First-principles data

Crystal, Symmetry, Theory, Volume [Å³ per atom]
Pd3PtSn4, "Pm, #6", PBEsol, 19.0